DFT results

Q: What does r2SCAN meta-GGA give for the S–Ni complex (S_Si–Niᵢ) in c-elemental silicon (charge +2, C1 symmetry)?
A: The bond length S-Ni (at the defect, 64-site cell, one k-point) is 2.152 Å and the net spin moment is 0 μB.